With r2SCAN, we obtain for Ta2Nb in P-3m1 a states at the Fermi level per eV per atom of its element (Ta 5d) of 1.01 and a states at the Fermi level per eV per atom of its element (Nb 4d) of 0.99.
With r2SCAN, we obtain for SrPtAs in I41md a states at the Fermi level per eV per atom of its element (Sr 4d) of 0.19, a states at the Fermi level per eV per atom of its element (Pt 5d) of 0.33, a states at the Fermi level per eV per atom of its element (As 4s) of 0.021 and a states at the Fermi level per eV per atom of its element (As 4p) of 0.46.
With r2SCAN, we obtain for ZrMn3Pt12 in P4/mmm a states at the Fermi level per eV per atom of its element (Zr 4d) of 0.23, a states at the Fermi level per eV per atom of its element (Mn 3d) of 0.19 and a states at the Fermi level per eV per atom of its element (Pt 5d) of 0.74.
With r2SCAN, we obtain for ScPd3Ga2 in P-3m1 a states at the Fermi level per eV per atom of its element (Sc 3d) of 0.57, a states at the Fermi level per eV per atom of its element (Pd 4d) of 0.22, a states at the Fermi level per eV per atom of its element (Ga 4s) of 0.063 and a states at the Fermi level per eV per atom of its element (Ga 4p) of 0.40.